Computed values

- Nb$_4$VC$_5$ in C2/m, (110) facet, 8.8 Å thick: hybrid DFT (HSE06) calculated band gap 0.00 eV
- Ta$_6$Nb$_5$ in C2/m, (100) facet, 17.6 Å thick: vdW-DF2 calculated band gap 0.00 eV
- Fe2Al in I4/mmm, (101) surface, 13.6 Å film: hybrid DFT (HSE06) calculated band gap 0.00 eV
- In$_6$Ga$_2$TeSe$_7$ in Cm: HSE12 calculated band gap 1.50 eV
- FeNi2 in Cmcm, (001) surface, 5.2 Å film: hybrid DFT (HSE06) calculated band gap 0.00 eV
- Ga4AlAsSb4 in Cm: r2SCAN+D3(BJ)-ATM+SOC calculated band gap 0.37 eV
- Sr$_3$CaS$_4$ in Cmmm: DFT (r2SCAN) calculated band gap 2.86 eV
- V2MoMn, (110) film, about 8 Å thick, with Hf for the outermost Mn: hybrid DFT (HSE06) calculated band gap 0.00 eV
- TaPt in P4/mmm, (110) surface, 5.9 Å film: hybrid DFT (HSE06) calculated band gap 0.00 eV; vs measured: bulk TaPt (phase not stated): band gap = 0 eV (a metal, no gap)
- NbMo$_2$Al$_8$, slab cut parallel to the (100) plane, approximately 14 Å thick, indexed in the ordered unit cell, with Cu on the outermost Al sites: DFT (r2SCAN) calculated band gap 0.00 eV
- ZnAl$_2$SeTe$_3$ in P1: DFT (PBEsol) calculated band gap 1.53 eV
- Pt$_7$Cu$_5$ in C2/m, (010) facet, 8.1 Å thick: hybrid DFT (HSE06) calculated band gap 0.00 eV